Simulation summary

When Hf2ZrNb2S10 [P1] is calculated with PBE+D3(BJ), the DOS within ~0.4 eV of EF is 0.298 states/eV per atom.

We ran PBE+U on VNbO4 [I41md] and found that its calculated E_gap is 1.6 eV.

We ran GGA-PBEsol on Ag substituting for Au (site 2 of 3) in Pt6Au5Zn [P-6m2] (20% Ag) and found that its DOS within ~0.4 eV of EF is 0.499 states/eV per atom.

When a neutral Ti vacancy (site 2 of 2) in Ti3GeO8 [P2/m] (48-atom cell, from the pure elements) is calculated with rev-vdW-DF2 (remark: doubtful: it includes the strain energy of another functional's geometry), the E_form is 14.5 eV.